{"formula": "NaSbF6", "sg": "Fm-3m", "case": "holes", "xc": "HSE06 + spin-orbit coupling", "remark": "The holes are so heavy that they may hop rather than move in bands, which the calculation assumes", "highest power factor over relaxation time (300 K) [×10¹⁰ W/(m K² s)]": 21, "highest power factor over relaxation time (600 K) [×10¹⁰ W/(m K² s)]": 21, "highest power factor over relaxation time (900 K) [×10¹⁰ W/(m K² s)]": 18}
{"formula": "In3AlN4", "sg": "Cm", "case": "electrons", "xc": "HSE06 + spin-orbit coupling", "highest power factor over relaxation time (300 K) [×10¹⁰ W/(m K² s)]": 1.5, "highest power factor over relaxation time (600 K) [×10¹⁰ W/(m K² s)]": 4.1, "highest power factor over relaxation time (900 K) [×10¹⁰ W/(m K² s)]": 7.5}
{"formula": "AsP3", "sg": "Cm, no. 8", "case": "n-type conduction", "xc": "HSE06 + spin-orbit coupling", "highest power factor over relaxation time (with a coefficient of at least 100 microvolt per K, 300 K) [×10¹⁰ W/(m K² s)]": 19}
{"formula": "YBiMg2O6", "sg": "R3, no. 146", "case": "n-type conduction", "xc": "r²SCAN + spin-orbit coupling", "highest power factor over relaxation time (300 K) [×10¹⁰ W/(m K² s)]": 2.9, "highest power factor over relaxation time (600 K) [×10¹⁰ W/(m K² s)]": 7.2, "highest power factor over relaxation time (900 K) [×10¹⁰ W/(m K² s)]": 11}
{"formula": "perovskite SrTaO2N", "sg": "I4/mcm", "case": "holes", "xc": "r²SCAN + spin-orbit coupling", "remark": "The undoped crystal's own electrons and holes change the coefficient by 10 μV/K or more up to 10¹⁸ per cm³ at 900 K, and the second set's often at heavier doping and lower temperature too. Those values hang on the gap, and on giving electrons and holes the same relaxation time. r2SCAN usually makes a gap too narrow. HSE06 gives these bands a gap of 1.94 eV", "highest power factor over relaxation time (with a coefficient of at least 100 microvolt per K, 300 K) [×10¹⁰ W/(m K² s)]": 12}
{"formula": "MgZn2N2", "sg": "P-3m1", "case": "electrons", "xc": "r²SCAN + spin-orbit coupling", "remark": "The undoped crystal's own electrons and holes change the coefficient by 10 μV/K or more up to 10¹⁸ per cm³ at 900 K, and the second set's often at heavier doping and lower temperature too. Those values hang on the gap, and on giving electrons and holes the same relaxation time. r2SCAN usually makes a gap too narrow. HSE06 gives these bands a gap of 1.45 eV", "highest power factor over relaxation time (300 K) [×10¹⁰ W/(m K² s)]": 1.3, "highest power factor over relaxation time (600 K) [×10¹⁰ W/(m K² s)]": 3.5, "highest power factor over relaxation time (900 K) [×10¹⁰ W/(m K² s)]": 6.5}
{"formula": "Ba2Cu2HfS5", "sg": "C2/m, no. 12", "case": "p-type carriers", "xc": "r²SCAN + spin-orbit coupling", "remark": "The undoped crystal's own electrons and holes change the coefficient by 10 μV/K or more up to 10¹⁹ per cm³ at 600 K and up to 10²⁰ at 900 K, and the second set's often at heavier doping and lower temperature too. Those values, of which some even have their sign reversed, hang on the gap, and on giving electrons and holes the same relaxation time. r2SCAN usually makes a gap too narrow. HSE06 gives these bands a gap of 1.07 eV", "highest power factor over relaxation time (with a coefficient of at least 100 microvolt per K, 300 K) [×10¹⁰ W/(m K² s)]": 3.9}
{"formula": "BaZnOTe", "sg": "P6_3mc, no. 186", "case": "n-type conduction", "xc": "HSE06 + spin-orbit coupling", "highest power factor over relaxation time (with a coefficient of at least 100 microvolt per K, 300 K) [×10¹⁰ W/(m K² s)]": 10}
{"formula": "Sr3SiO5", "sg": "I4/mcm", "case": "electrons", "xc": "r²SCAN + spin-orbit coupling", "highest power factor over relaxation time (with a coefficient of at least 100 microvolt per K, 300 K) [×10¹⁰ W/(m K² s)]": 8.6}
{"formula": "K3PtH5", "sg": "P4/mbm, no. 127", "case": "n-type conduction", "xc": "HSE06 + spin-orbit coupling", "highest power factor over relaxation time (300 K) [×10¹⁰ W/(m K² s)]": 18, "highest power factor over relaxation time (600 K) [×10¹⁰ W/(m K² s)]": 31, "highest power factor over relaxation time (900 K) [×10¹⁰ W/(m K² s)]": 36}
{"formula": "Sb2SeS2", "sg": "R-3m, no. 166", "case": "n-type conduction", "xc": "r²SCAN + spin-orbit coupling", "remark": "The undoped crystal's own electrons and holes change the coefficient by 10 μV/K or more up to 10¹⁸ per cm³ at 600 K and up to 10¹⁹ at 900 K, and the second set's often at heavier doping and lower temperature too. Those values hang on the gap, and on giving electrons and holes the same relaxation time. r2SCAN usually makes a gap too narrow. HSE06 gives these bands a gap of 0.76 eV", "highest power factor over relaxation time (300 K) [×10¹⁰ W/(m K² s)]": 13, "highest power factor over relaxation time (600 K) [×10¹⁰ W/(m K² s)]": 36, "highest power factor over relaxation time (900 K) [×10¹⁰ W/(m K² s)]": 56}
{"formula": "Sc2P3N7", "sg": "P-42_1m, no. 113", "case": "p-type carriers", "xc": "HSE06 + spin-orbit coupling", "highest power factor over relaxation time (300 K) [×10¹⁰ W/(m K² s)]": 14, "highest power factor over relaxation time (600 K) [×10¹⁰ W/(m K² s)]": 33, "highest power factor over relaxation time (900 K) [×10¹⁰ W/(m K² s)]": 44}
{"formula": "double perovskite Ba2ScTaO6", "case": "n-type conduction", "xc": "HSE06 + spin-orbit coupling", "highest power factor over relaxation time (300 K) [×10¹⁰ W/(m K² s)]": 15, "highest power factor over relaxation time (600 K) [×10¹⁰ W/(m K² s)]": 50, "highest power factor over relaxation time (900 K) [×10¹⁰ W/(m K² s)]": 88}
{"formula": "alpha-Ta2C", "sg": "P-3m1", "case": "electrons", "xc": "r²SCAN + spin-orbit coupling", "remark": "The undoped crystal's own electrons and holes change the coefficient by 10 μV/K or more up to 10²¹ per cm³ at 300 K, up to 10²¹ at 600 K and up to 10²¹ at 900 K, and the second set's often at heavier doping and lower temperature too. Those values hang on the overlap, and on giving electrons and holes the same relaxation time. r2SCAN can close a real gap. HSE06 gives these bands no gap", "highest power factor over relaxation time (300 K) [×10¹⁰ W/(m K² s)]": 13, "highest power factor over relaxation time (600 K) [×10¹⁰ W/(m K² s)]": 49, "highest power factor over relaxation time (900 K) [×10¹⁰ W/(m K² s)]": 95}
{"formula": "CuGaSiSe4", "sg": "I-4", "case": "holes", "xc": "r²SCAN + spin-orbit coupling", "highest power factor over relaxation time (300 K) [×10¹⁰ W/(m K² s)]": 39, "highest power factor over relaxation time (600 K) [×10¹⁰ W/(m K² s)]": 52, "highest power factor over relaxation time (900 K) [×10¹⁰ W/(m K² s)]": 52}
{"formula": "Li2CN2", "sg": "I4/mmm, no. 139", "case": "n-type conduction", "xc": "HSE06 + spin-orbit coupling", "highest power factor over relaxation time (300 K) [×10¹⁰ W/(m K² s)]": 4.8, "highest power factor over relaxation time (600 K) [×10¹⁰ W/(m K² s)]": 16, "highest power factor over relaxation time (900 K) [×10¹⁰ W/(m K² s)]": 30}
{"formula": "SrCaSn", "sg": "Pnma, no. 62", "case": "n-type conduction", "xc": "r²SCAN + spin-orbit coupling", "remark": "The undoped crystal's own electrons and holes change the coefficient by 10 μV/K or more up to 10¹⁸ per cm³ at 600 K and up to 10¹⁹ at 900 K, and the second set's often at heavier doping and lower temperature too. Those values hang on the gap, and on giving electrons and holes the same relaxation time. r2SCAN usually makes a gap too narrow. HSE06 gives these bands a gap of 0.64 eV", "highest power factor over relaxation time (with a coefficient of at least 100 microvolt per K, 300 K) [×10¹⁰ W/(m K² s)]": 3.5, "highest power factor over relaxation time (with a coefficient of at least 100 microvolt per K, 600 K) [×10¹⁰ W/(m K² s)]": 26}
{"formula": "Sr5Mo2N7", "sg": "P-1, no. 2", "case": "p-type carriers", "xc": "HSE06 + spin-orbit coupling", "remark": "The holes are so heavy that they may hop rather than move in bands, which the calculation assumes", "highest power factor over relaxation time (300 K) [×10¹⁰ W/(m K² s)]": 3.0, "highest power factor over relaxation time (600 K) [×10¹⁰ W/(m K² s)]": 2.1, "highest power factor over relaxation time (900 K) [×10¹⁰ W/(m K² s)]": 1.5}
{"formula": "BaMgO2", "sg": "P3121", "case": "holes", "xc": "HSE06 + spin-orbit coupling", "remark": "The holes are so heavy that they may hop rather than move in bands, which the calculation assumes", "highest power factor over relaxation time (300 K) [×10¹⁰ W/(m K² s)]": 9.7, "highest power factor over relaxation time (600 K) [×10¹⁰ W/(m K² s)]": 11, "highest power factor over relaxation time (900 K) [×10¹⁰ W/(m K² s)]": 12}
{"formula": "MgCdSeS", "sg": "R3m, no. 160", "case": "p-type carriers", "xc": "r²SCAN + spin-orbit coupling", "highest power factor over relaxation time (with a coefficient of at least 100 microvolt per K, 600 K) [×10¹⁰ W/(m K² s)]": 17}
{"formula": "orthorhombic GeSe", "case": "n-type conduction", "xc": "r²SCAN + spin-orbit coupling", "remark": "The undoped crystal's own electrons and holes change the coefficient by 10 μV/K or more up to 10¹⁸ per cm³ at 900 K, and the second set's often at heavier doping and lower temperature too. Those values hang on the gap, and on giving electrons and holes the same relaxation time. r2SCAN usually makes a gap too narrow. HSE06 gives these bands a gap of 1.34 eV", "highest power factor over relaxation time (300 K) [×10¹⁰ W/(m K² s)]": 25, "highest power factor over relaxation time (600 K) [×10¹⁰ W/(m K² s)]": 63, "highest power factor over relaxation time (900 K) [×10¹⁰ W/(m K² s)]": 100}
{"formula": "CuBe2GaTe4", "sg": "I-42m, no. 121", "case": "n-type conduction", "xc": "r²SCAN + spin-orbit coupling", "remark": "The undoped crystal's own electrons and holes change the coefficient by 10 μV/K or more up to 10¹⁸ per cm³ at 900 K, and the second set's often at heavier doping and lower temperature too. Those values hang on the gap, and on giving electrons and holes the same relaxation time. r2SCAN usually makes a gap too narrow. HSE06 gives these bands a gap of 1.37 eV", "highest power factor over relaxation time (with a coefficient of at least 100 microvolt per K, 300 K) [×10¹⁰ W/(m K² s)]": 2.3, "highest power factor over relaxation time (with a coefficient of at least 100 microvolt per K, 600 K) [×10¹⁰ W/(m K² s)]": 6.5, "highest power factor over relaxation time (with a coefficient of at least 100 microvolt per K, 900 K) [×10¹⁰ W/(m K² s)]": 22}
{"formula": "PbPdO2", "sg": "Imma, no. 74", "case": "p-type carriers", "xc": "r²SCAN + spin-orbit coupling", "remark": "The undoped crystal's own electrons and holes change the coefficient by 10 μV/K or more up to 10¹⁹ per cm³ at 300 K, up to 10²⁰ at 600 K and up to 10²⁰ at 900 K, and the second set's often at heavier doping and lower temperature too. Those values hang on the overlap, and on giving electrons and holes the same relaxation time. r2SCAN can close a real gap. HSE06 gives these bands a gap of 0.94 eV", "highest power factor over relaxation time (300 K) [×10¹⁰ W/(m K² s)]": 2.2, "highest power factor over relaxation time (600 K) [×10¹⁰ W/(m K² s)]": 8.0, "highest power factor over relaxation time (900 K) [×10¹⁰ W/(m K² s)]": 19}
{"formula": "Rb2S3", "sg": "Cmc2_1, no. 36", "case": "p-type carriers", "xc": "HSE06 + spin-orbit coupling", "highest power factor over relaxation time (300 K) [×10¹⁰ W/(m K² s)]": 7.4, "highest power factor over relaxation time (600 K) [×10¹⁰ W/(m K² s)]": 7.8, "highest power factor over relaxation time (900 K) [×10¹⁰ W/(m K² s)]": 6.9}